Computed values

r²SCAN gives BiCuF6 [R-3] an energy offset ΔE to the next same-spin valence band of 0.56 eV.

r2SCAN+rVV10 gives cesium cerium nickel sulfide (CsCeNiS3) [No. 63] an energy offset ΔE to the next same-spin valence band of 0.00 eV.

r2SCAN+U gives calcium titanium oxide (CaTi2O4) [No. 59] an energy offset ΔE to the next same-spin valence band of 0.00 eV.

r2SCAN+U+rVV10 gives NaCaMnCl5 [C2/c] an energy offset ΔE to the next same-spin valence band of 0.01 eV.

r2SCAN+U gives thallium cobalt oxide (TlCo2O4) [No. 10] an energy offset ΔE to the next same-spin valence band of 0.62 eV.

r2SCAN+rVV10 predicts that silver manganese indium telluride (AgMn2InTe4) [No. 121] has an energy offset ΔE to the next same-spin valence band of 0.00 eV.

r2SCAN+rVV10 predicts that potassium calcium neptunium bromide (KCa2NpBr8) [No. 10] has an energy offset ΔE to the next same-spin valence band of 0.10 eV.

r2SCAN+rVV10 gives Mg4MnTe4S [No. 82] an energy offset ΔE to the next same-spin valence band of 0.00 eV.

r²SCAN predicts that AmSbO4 [No. 14] has an energy offset ΔE to the next same-spin valence band of 0.00 eV.

r2SCAN+U predicts that monoclinic CeTaO4 has an energy offset ΔE to the next same-spin valence band of 0.00 eV and a separation of the valence-band edges of the two spin channels of 2.91 eV.

r2SCAN+U gives PbCrAsO6 [No. 149] an energy offset ΔE to the next same-spin valence band of 1.12 eV.

r2SCAN+U predicts that cesium gallium vanadium fluoride (Cs2GaVF6) [No. 166] has an energy offset ΔE to the next same-spin valence band of 0.00 eV and a separation of the valence-band edges of the two spin channels of 1.19 eV.